{"formula": "CoNi7", "sg": "Fm-3m", "case": "(111) surface", "xc": "RPBE", "H adsorption energy (RPBE) [eV]": -0.38, "RPBE-calculated adsorption energy E_ads for OH [eV]": 0.09, "DFT-RPBE adsorption energy of atomic hydrogen minus that of OH [eV]": -0.47}
{"formula": "In2Zr6P3S6(0001)", "sg": "P6_3/m, no. 176", "case": "slab: large", "xc": "RPBE", "H adsorption energy (RPBE) [eV]": 1.14}
{"formula": "Mo4AgB4Sb(110)", "sg": "I-42m, no. 121", "case": "slab: large", "xc": "RPBE", "H adsorption energy (RPBE) [eV]": -0.91}
{"formula": "NbCuAu7In", "sg": "Cm", "case": "(113) surface", "xc": "RPBE", "H adsorption energy (RPBE) [eV]": -0.16}
{"formula": "RhPd2As6 (rhodium palladium arsenide)", "sg": "Pbca, no. 61", "case": "(001)-oriented surface", "xc": "RPBE", "H adsorption energy (RPBE) [eV]": -0.22}
{"formula": "Ni6As5Te3(0001)", "sg": "P-3m1, no. 164", "xc": "RPBE", "H adsorption energy (RPBE) [eV]": 0.34}
{"formula": "Fe13Cu2Si4", "sg": "Cmmm", "case": "(010) surface", "xc": "RPBE", "H adsorption energy (RPBE) [eV]": -0.26, "RPBE-calculated adsorption energy E_ads for CH3 [eV]": 0.30, "DFT-RPBE adsorption energy of atomic hydrogen minus that of CH3 [eV]": -0.56}